DFT results

HSE06@PBE gives a (11-20)-oriented surface of Ga₃P₂As [P3m1] (film thickness 7.8 Å) a calculated direct gap E_g,dir of 2.217 eV.
HSE06 predicts that InScO₃ [C2/m] has a calculated direct gap E_g,dir of 4.642 eV.
RPBE predicts that a (001)-oriented surface of cubic zirconium oxysulfide (film thickness 8.5 Å) has a calculated direct gap E_g,dir of 2.160 eV.
r2SCAN gives a 2D form of Zn₂PBr [R3m] (2 ML) a calculated direct gap E_g,dir of 0.448 eV.